- AgHg₂BTe₄ in I4̄: PET-OMat-S (machine-learned potential) C44 22.22 GPa, Voigt-Reuss-Hill Poisson ratio ν_VRH 0.331, longitudinal sound speed in the polycrystalline material 3.010 km/s, polycrystalline transverse sound velocity 1.513 km/s, Debye temperature from elastic wave velocities 161.6 K